Computed values

Formula, System, Functional, Remark, Result
reaction Rh(EtCp)(CO)2* → Rh(CO)2* + (EtCp)* on Rh(111) precovered with 5.7 NH per nm², lateral cell area: 1.57 nm², harmonic transition-state theory on rev-vdW-DF2, "this method missed its lab check on clean surfaces' barriers; DFT didn't follow the whole path; may be too fast, as any rise to the separated fragments isn't counted", "log10 of the forward rate constant in s⁻¹ (200 °C) -2.4; log10 of the forward rate constant in s⁻¹ (300 °C) 0.2; log10 of the forward rate constant in s⁻¹ (400 °C) 2.1; log10 of the reaction probability per collision from the gas (300 °C, if the layer doesn't block it) 0.0"
reaction Ir(C2H4)2(acac)* + O* → Ir(CH3C(O)CC(CH3)O)(C2H4)2* + OH* on Ir(111) precovered with 7.4 O per nm², "1.61 nm² cell, acac: acetylacetonate", harmonic transition-state theory on r2SCAN+rVV10//rev-vdW-DF2, "the same calculation in rev-vdW-DF2 missed its lab check on clean surfaces' barriers; may be too fast, as any rise to the separated fragments isn't counted", "log10 of the forward rate constant in s⁻¹ (200 °C, per site at unit coverages) -0.4; log10 of the forward rate constant in s⁻¹ (300 °C, per site at unit coverages) 2.0; log10 of the forward rate constant in s⁻¹ (400 °C, per site at unit coverages) 3.7"
Al(C₂H₅)₃* → Al(C₂H₅)₂* + C₂H₅* step on a mixed Al/Ir-terminated IrAl(110) slab carrying 3.9 co-adsorbed C₂H₅ per nm² beforehand, lateral cell area: 1.02 nm², harmonic transition-state theory on RPBE//rev-vdW-DF2, "an adsorbed state may be short-lived; it may split as it lands; may be too fast, as any rise to the separated fragments isn't counted; the reactant is unbound in this method, so this means little", log10 of the forward rate constant in s⁻¹ (200 °C) 8.1; log10 of the forward rate constant in s⁻¹ (300 °C) 8.8; log10 of the forward rate constant in s⁻¹ (400 °C) 9.3
the reaction CH3CH(CH3)OH* → CH3CH(CH3)O* + H* on Mo(110) precovered with 2.9 (CH3)3CN per nm², 1.75 nm² cell, harmonic transition-state theory on RPBE//rev-vdW-DF2, "may be too fast, as any rise to the separated fragments isn't counted; the reactant is unbound in this method, so this means little", log10 of the forward rate constant in s⁻¹ (200 °C) 8.3; log10 of the forward rate constant in s⁻¹ (300 °C) 8.9; log10 of the forward rate constant in s⁻¹ (400 °C) 9.4
reaction HfCp(NH)Cl2* → HfCp(NH)Cl* + Cl* on Hf/N-terminated HfN(100), -, harmonic transition-state theory on optB88-vdW//rev-vdW-DF2, the same calculation in rev-vdW-DF2 missed its lab check on barriers, "log10 of the forward rate constant in s⁻¹ (200 °C) 11.6; log10 of the forward rate constant in s⁻¹ (300 °C) 11.7; log10 of the forward rate constant in s⁻¹ (400 °C) 11.8; log10 of the backward rate constant in s⁻¹ (300 °C, per site at unit coverages) 9.1"
SiH₃Cl(ads) → SiH₃(ads) + Cl(ads) on Me-amd-precovered (3.2 nm⁻²) Co/Si-terminated CoSi(100), "1.56 nm² cell, Me-amd: N,N'-dimethylacetamidinate", harmonic transition-state theory on rev-vdW-DF2, "this method missed its lab check on clean surfaces' barriers; the surface itself rearranges; the layer rearranges into a higher form than its reference, and a lower one may exist; it may split as it lands; the layer has a lower arrangement that the search missed", log10 of the forward rate constant in s⁻¹ (200 °C) 6.9; log10 of the forward rate constant in s⁻¹ (300 °C) 7.9; log10 of the forward rate constant in s⁻¹ (400 °C) 8.7
"loss of one H atom from adsorbed AlH₂(CH₃) to the surface, forming AlH(CH₃)* and H*, on Al-terminated NiAl(100)", -, harmonic transition-state theory on optB88-vdW//rev-vdW-DF2, the same calculation in rev-vdW-DF2 missed its lab check on barriers, "log10 of the forward rate constant in s⁻¹ (200 °C) 9.6; log10 of the forward rate constant in s⁻¹ (300 °C) 10.2; log10 of the forward rate constant in s⁻¹ (400 °C) 10.7; log10 of the backward rate constant in s⁻¹ (300 °C, per site at unit coverages) 8.4; log10 of the reaction probability per collision from the gas (300 °C) 0.0"
bond-breaking step that turns adsorbed SiClI into adsorbed SiCl plus iodine adatom on Co/Si-terminated CoSi₂(110), -, harmonic transition-state theory on optB88-vdW//rev-vdW-DF2, the same calculation in rev-vdW-DF2 missed its lab check on barriers, "log10 of the forward rate constant in s⁻¹ (200 °C) 10.2; log10 of the forward rate constant in s⁻¹ (300 °C) 10.6; log10 of the forward rate constant in s⁻¹ (400 °C) 10.9; log10 of the backward rate constant in s⁻¹ (300 °C, per site at unit coverages) 6.3"
"elementary step *SiH₂I₂ → *SiHI₂ + *H on the Si/Ti-terminated (131) facet of TiSi₂ (C54 structure, a < b < c)", -, harmonic transition-state theory on optB88-vdW//rev-vdW-DF2, the same calculation in rev-vdW-DF2 missed its lab check on barriers; an adsorbate has partly split; it probably has a faster way to split, log10 of the forward rate constant in s⁻¹ (200 °C) 9.6; log10 of the forward rate constant in s⁻¹ (300 °C) 10.3; log10 of the forward rate constant in s⁻¹ (400 °C) 10.7
reaction Ni(iPr-dad)* → Ni(CH3CH(CH3)NCHCHNC(CH3)CH3)* + H* on Ni/Si-terminated NiSi(010) (axes b < a < c), "iPr-dad: 1,4-diisopropyl-1,4-diazabutadiene", harmonic transition-state theory on r2SCAN+rVV10//rev-vdW-DF2, the same calculation in rev-vdW-DF2 missed its lab check on barriers; the surface itself rearranges, log10 of the forward rate constant in s⁻¹ (200 °C) 6.7; log10 of the forward rate constant in s⁻¹ (300 °C) 7.7; log10 of the forward rate constant in s⁻¹ (400 °C) 8.4
surface reaction CH₃CH₂OH_ads → CH₃CHOH_ads + H_ads on Ru(0001) with 4.9 × 10¹⁴ cm⁻² of preadsorbed C₂H₅, lateral cell area: 1.02 nm², harmonic transition-state theory on RPBE//rev-vdW-DF2, "the layer has a lower arrangement that the search missed; the barrier may be too high, as the path starts above the reactants' lowest state; the search may have missed a lower arrangement of the layer; the reactant is unbound in this method, so this means little", log10 of the forward rate constant in s⁻¹ (200 °C) -1.4; log10 of the forward rate constant in s⁻¹ (300 °C) 1.1; log10 of the forward rate constant in s⁻¹ (400 °C) 2.8
the reaction CH* → C* + H* on Si/Ti-terminated Ti5Si3(0001), -, harmonic transition-state theory on RPBE//rev-vdW-DF2, the program warned about an electronic state, log10 of the forward rate constant in s⁻¹ (200 °C) 2.5; log10 of the forward rate constant in s⁻¹ (300 °C) 4.3; log10 of the forward rate constant in s⁻¹ (400 °C) 5.5
detachment of the acac ligand from Al(C₂H₅)(acac)* on Ni₂Al₃(10-11) (Al-terminated), acac: acetylacetonate, harmonic transition-state theory on r2SCAN+rVV10//rev-vdW-DF2, the same calculation in rev-vdW-DF2 missed its lab check on barriers, "log10 of the forward rate constant in s⁻¹ (200 °C) -2.0; log10 of the forward rate constant in s⁻¹ (300 °C) 0.6; log10 of the forward rate constant in s⁻¹ (400 °C) 2.5; log10 of the backward rate constant in s⁻¹ (300 °C, per site at unit coverages) 1.7"
"loss of one O atom from adsorbed HCO to the surface, forming CH* and O*, on Si-terminated Mo₅Si₃(110)", -, harmonic transition-state theory on rev-vdW-DF2, this method missed its lab check on barriers, "log10 of the forward rate constant in s⁻¹ (200 °C) 6.7; log10 of the forward rate constant in s⁻¹ (300 °C) 7.9; log10 of the forward rate constant in s⁻¹ (400 °C) 8.7; log10 of the backward rate constant in s⁻¹ (300 °C, per site at unit coverages) -5.0"
reaction Mo((CH3)3CN)2(N(CH3)2)2* → Mo((CH3)3CN)2(CH3NCH2)(N(CH3)2)* + H* on Si-terminated tetragonal MoSi2(112) precovered with 4.8 H per nm², lateral cell area: 1.65 nm², harmonic transition-state theory on rev-vdW-DF2, "this method missed its lab check on clean surfaces' barriers; the barrier may be far too high, as the path may not begin at the reactant's lowest pose; the surface itself rearranges; the layer rearranges into a higher form than its reference, and a lower one may exist; may be too fast, as any rise to the separated fragments isn't counted", "log10 of the forward rate constant in s⁻¹ (200 °C) 0.9; log10 of the forward rate constant in s⁻¹ (300 °C) 2.7; log10 of the forward rate constant in s⁻¹ (400 °C) 4.0; log10 of the reaction probability per collision from the gas (300 °C, if the layer doesn't block it) 0.0"
the reaction SiH2I2* → SiH2I* + I* on Si-terminated Mo3Si(110) precovered with 8.9 Cl per nm², 1.35 nm² cell, harmonic transition-state theory on RPBE//rev-vdW-DF2, "it may split as it lands; the layer rearranges into a higher form than its reference, and a lower one may exist; the reactant is unbound in this method, so this means little", log10 of the forward rate constant in s⁻¹ (200 °C) -34.5; log10 of the forward rate constant in s⁻¹ (300 °C) -26.4; log10 of the forward rate constant in s⁻¹ (400 °C) -20.7